{"formula": "monoclinic Fe₄K₁₄O₁₃", "sg": "P2₁/c", "xc": "r2SCAN+U", "valence-band separation E_v1 − E_v2 within the VBM spin channel [eV]": 0.00}
{"formula": "tetragonal Ba₃MnO₅", "sg": "I4/mcm", "xc": "r2SCAN+U", "valence-band separation E_v1 − E_v2 within the VBM spin channel [eV]": 0.15}
{"formula": "triclinic LaMn₂O₁₂Sr₃Ti₂", "sg": "P1", "xc": "r2SCAN+U", "valence-band separation E_v1 − E_v2 within the VBM spin channel [eV]": 0.93}
{"formula": "Na3Bi3US8", "sg": "R-3m", "xc": "r2SCAN+rVV10", "valence-band separation E_v1 − E_v2 within the VBM spin channel [eV]": 0.01}
{"formula": "orthorhombic Fr₃O₄Tc", "sg": "Pmn2₁", "xc": "r2SCAN+rVV10", "valence-band separation E_v1 − E_v2 within the VBM spin channel [eV]": 0.00}
{"formula": "triclinic FMn₆O₁₁", "sg": "P1", "xc": "r2SCAN+U", "valence-band separation E_v1 − E_v2 within the VBM spin channel [eV]": 0.81}
{"formula": "cubic Cr₄GeS₈", "sg": "F-43m", "xc": "r²SCAN", "valence-band separation E_v1 − E_v2 within the VBM spin channel [eV]": 0.00}
{"formula": "cubic AmF₆Fr₂Na", "sg": "Fm-3m", "xc": "r²SCAN", "valence-band separation E_v1 − E_v2 within the VBM spin channel [eV]": 0.00}
{"formula": "monoclinic Mn₄O₁₃Sr₇", "sg": "P2₁/c", "xc": "r2SCAN+U", "valence-band separation E_v1 − E_v2 within the VBM spin channel [eV]": 0.00}
{"formula": "NaAg2PuCl6", "sg": "R-3", "xc": "r2SCAN+rVV10", "valence-band separation E_v1 − E_v2 within the VBM spin channel [eV]": 0.15, "energy distance to the opposite-spin VBM [eV]": 1.32}
{"formula": "orthorhombic Mn₃O₄", "sg": "Pbcm", "xc": "r2SCAN+U", "valence-band separation E_v1 − E_v2 within the VBM spin channel [eV]": 0.00}
{"formula": "triclinic BaF₈FeSn₂", "sg": "P-1", "xc": "r2SCAN+U", "valence-band separation E_v1 − E_v2 within the VBM spin channel [eV]": 0.73, "energy distance to the opposite-spin VBM [eV]": 0.61}